{"compound": "CsH2N", "space_group": "#8", "system": "(100) biaxial strain, ε = +2%", "method": "DFT (LDA)", "remark": "without LO-TO splitting", "highest optical phonon frequency at Γ [1/cm]": 3415}
{"compound": "La3GaO6", "space_group": "#36", "system": "pressurized to 12 GPa", "method": "DFT-r2SCAN", "unit-cell parameter a [Å]": 9.106, "unit-cell parameter b [Å]": 11.49, "lattice parameter c [Å]": 5.574, "density [g cm⁻³]": 6.633, "mean nearest-neighbor separation [Å]": 2.070, "average distance from the La site to its 7 nearest neighbors [Å]": 2.447}